DFT (LDA) gives charge-compensated Sc-doped tetragonal Hf0.75Zr0.25O2 (P42/nmc) with Sc on 6.25% of cation sites and vacancies on 1.56% of O sites (fully relaxed Hf23Zr7Sc2O63 supercell, one special quasi-random structure) (remark: not checked against measurements) an ε∞ (mean) of 5.29.
DFT-PBEsol gives monoclinic ZrO2 (P21/c) alloyed with Ce at 9.38% of the metal sites (fully relaxed Zr29Ce3O64 supercell, one special quasi-random structure) (remark: not checked against measurements) an ε∞ (mean) of 5.50.